DFT results

1. YIn2N3 (yttrium indium nitride) (Immm, orthorhombic): PBE (remark: doubtful: the gap is so narrow that the bands may be inverted) m_h* (harmonic average over directions) 0.463 m0
2. SnSiGe8C2 (Cm), +1.6% biaxial strain in the (010) plane, other dimensions held: PBE N(E) within ~0.4 eV of E_F 0.104 states/eV per atom
3. Co-Cu-Al compound Co2CuAl2 (R-3m, rhombohedral): PBE N(E) within ~0.2 eV of E_F 1.093 states/eV per atom, spin polarisation in the vicinity of the Fermi level -57.84 %, maximum spin magnetic moment on a single atom 1.321 Bohr magnetons
4. V6O13 (vanadium oxide) (C2/m, monoclinic), -1.5% biaxial strain in the (001) plane: HSE03 maximum spin magnetic moment on a single atom 0.806 Bohr magnetons
5. SrAl2SnO6 (strontium aluminum tin oxide) (I-42m, tetragonal): PBEsol mean atomic volume 10 Å³/atom
6. La2Cl3Br3 (Pm, monoclinic), +5.4% shear strain between [010] and [001]: PBE0 calculated min. direct gap 5.625 eV
7. HfPtS4 (hafnium platinum sulfide) (P2/m, monoclinic): LDA mean atomic volume 19 Å³/atom
8. GaAlBi2 (R3m): PBE isotropic shear modulus μ (Hill approximation) 21.03 GPa, aggregate Young's modulus Y (VRH) 53.10 GPa, C11 68.75 GPa, C12 22.82 GPa, C13 20.42 GPa, C33 70.91 GPa